First-principles data

| Compound | Case | Theory | Remark | ΔE_seg (bulk Rh substitutional reference, negative = exothermic segregation) [eV] |
|---|---|---|---|---|
| Zn at the Σ9 (221)[1-10] symmetric tilt grain boundary in fcc Rh | substituting for Rh 2.4 Å from the boundary plane, one solute atom per 0.87 nm² | r²SCAN | this method missed its lab check | -0.04 |